Calculated properties

Calculations on Ac1 Ag1 Cl6 Na2 (R3, no. 146) with HSE06 yield a calculated bandgap energy of 5.15 eV.